[DFT (LDA)] (001)-oriented SiGe surface in Pnnm, No. 58, film thickness: 7.9 Å, termination: H: calculated electronic band gap = 1.23 eV; vs experiment: Si0.5Ge0.5 (alloy, amorphous): optical gap 1.45 eV (film, hydrogenated a-Si,Ge:H, about 50 at.% Ge, glow discharge, Tauc plot)
[DFT-PBEsol] (110)-oriented W2Pt3Pd surface in Pmm2, No. 25, 6.8 Å slab: surface energy γ = 2.35 J m-2
[DFT (LDA)] (110)-oriented MnFe2CoNi2 surface in P4/mmm, No. 123, 3.4 Å slab: density of states within about 0.2 eV of the Fermi energy = 1.192 states/eV per atom, degree of spin polarisation around EF = -49.24 %, maximum local spin moment = 3.823 Bohr magnetons
[r2SCAN+SOC] (110)-oriented ScPt5Zn4 surface in P4/mmm, No. 123, 6.1 Å slab (remark: doubtful: it includes the strain energy of another functional's geometry): surface energy γ = 1.62 J m-2
[optB88-vdW] (11-20)-oriented V4N2PAs surface in P-6m2, No. 187, 6.0 Å slab: density of states within about 0.2 eV of the Fermi energy = 0.906 states/eV per atom
[DFT-HSE06] (010)-oriented HfNb11 surface in Cmmm, No. 65, 13.9 Å slab (remark: doubtful: it includes the strain energy of another functional's geometry): surface energy γ = 2.28 J m-2
[DFT-PBEsol] FeSbSe in P21/c: volume = 17.5 A^3/atom
[SevenNet-l3i5 (machine-learned potential)] SmZn2Al2 in I4/mmm (remark: not the ground state): minimum optical phonon frequency ω_min at the Γ point (imaginary modes negative) = 85.76 cm^-1
[TM] (010)-oriented strontium iodide surface in Pbca, No. 61, 22.7 Å slab: ionization potential (IP) = 6.53 eV
[DFT-r2SCAN] Ti6MnP2 in P31m, No. 157, Ti-site W (W_Ti) (12-fold site), 1/18 substitution: lattice parameter along the a axis = 6.820 angstrom, lattice constant c = 3.287 angstrom, average distance from the impurity site to the 12 nearest atoms = 2.779 angstrom, volume change per atom = -0.156 %
[DFT-r2SCAN] Ti4Ga2Sn5Ge in Cm, No. 8: mass density = 7.210 g/cm^3, mean nearest-neighbour (NN) spacing = 2.793 angstrom, lattice parameter along the a axis = 7.741 angstrom, unit cell dimension b = 7.933 angstrom, lattice constant c = 7.727 angstrom, β angle of the conventional unit cell = 104.5 °
[DFT-r2SCAN] MnFe3Co3 in Fmm2, No. 42 (remark: doubtful): formation energy from the elements = -0.07 eV per atom
[r2SCAN+D3(BJ)-ATM] In3Al2AsSb4 in I-4m2, No. 119: calculated smallest direct gap = 0.496 eV
[DFT-HSE06] Ba2PtPd, (100)-cut slab, thickness ≈ 11 Å, indices referred to the ordered cell: calculated electronic band gap = 0.00 eV
[DFT-PBEsol] FeCo3Pd2 in P-3m1, No. 164: compression modulus = 211 GPa
[DFT-PBEsol] Co3AgCu2 in P3m1, No. 156 (remark: without LO-TO splitting): highest phonon wavenumber at q = 0 (without LO–TO splitting) = 307 cm^-1
[DFT (LDA)] (010)-oriented yttrium sulfide surface in Pnma, No. 62, 3.8 Å slab: electron affinity (EA) = 4.05 eV
[HSE06+D3(BJ)] Hf2TiTe6 in R-3, No. 148: density of states within about 0.4 eV of the Fermi energy = 0.218 states/eV per atom
[MS1] (11-20)-oriented Nb4AlSiC2 surface in P-6m2, No. 187, 7.8 Å slab: density of states within about 0.2 eV of the Fermi energy = 0.556 states/eV per atom
[r2SCAN-L] NiAl7 in Fm-3m, Cu substituting for Ni, 1 in 4: density of states within about 0.4 eV of the Fermi energy = 0.394 states/eV per atom
[DFT-PBEsol] (11-20)-oriented RbAu3Si surface in R3m, No. 160, 17.0 Å slab: mean nearest-neighbour (NN) spacing = 2.584 angstrom, height difference between the highest and lowest nuclei in the film = 17.04 angstrom, minimum atomic pair distance r_min = 2.312 angstrom
[DFT-PBEsol] Sr2Ni3, (110)-cut slab, ca. 9 Å thick, outermost strontium exchanged for barium: work function = 2.58 eV
[HISS] GeSiS3 in P21/c, sheet, 2 layers: ionization potential (IP) = 6.66 eV
[DFT-r2SCAN] Sc2Te in I4/mmm, No. 139, Sc-site W (W_Sc) (5-fold site), 1/20 substitution: density of states within about 0.4 eV of the Fermi energy = 0.872 states/eV per atom
[evGW@r2SCAN] Rb2ZrBr6 in I4/m: calculated largest eigenvalue gap in the neighborhood of the Fermi level = 5.858 eV, calculated ε(lowest unoccupied) − ε(highest occupied) = 5.858 eV
[DFT-r2SCAN] Ca3Pd4Bi2 in C2/m, No. 12: density of states within about 0.4 eV of the Fermi energy = 0.325 states/eV per atom
[DFT-r2SCAN] (11-20)-oriented NiCuAl3 surface in R3m, No. 160, 5.5 Å slab: surface energy γ = 1.44 J m-2
[DFT-r2SCAN] (010)-oriented ScZr5N6 surface in C2/m, No. 12, 9.6 Å slab: work function = 2.51 eV
[r2SCAN+D3(BJ)-ATM] Ga4NP2Sb in P3m1, (11-20) surface, 9.5 Å film: ionization potential (IP) = 4.80 eV
[DFT-HSE06] (001)-oriented MgHgO2 surface in C2/c, No. 15, 8.0 Å slab: calculated smallest direct gap = 3.929 eV
[DFT-r2SCAN] Hf4MoPd3 in P4/mmm, No. 123: lattice parameter along the a axis = 3.301 angstrom, lattice constant c = 13.30 angstrom, mass density = 12.93 g/cm^3, mean nearest-neighbour (NN) spacing = 2.849 angstrom, minimum atomic pair distance r_min = 2.822 angstrom
[DFT-r2SCAN] SrPd12 in Immm, Cu substituting for Pd (site 2 of 3), 1 in 24: density of states within about 0.4 eV of the Fermi energy = 1.200 states/eV per atom